| Compound | Space group | Case | Theory | Result |
|---|---|---|---|---|
| B20 ruthenium monosilicide | - | Ag_Ru defect, 1 in every 16 substituted | DFT-PBEsol | calculated energy separation between the highest filled and lowest empty states 0.000 eV |
| Zr2Ni2GeSb | I-42d | (110) surface, 8.4 Å film | HISS | calculated energy band gap 0.0 eV |
| CaLu2O4 | Fd-3m, No. 227 | neutral Vac_O defect, 28 atoms/cell | DFT (LDA) | calculated max. energy gap near EF 2.235 eV; calculated energy separation between the highest filled and lowest empty states 1.129 eV |
| RuNi2Al3 | P4/mmm, No. 123 | - | DFT (LDA) | calculated energy band gap 0.0 eV |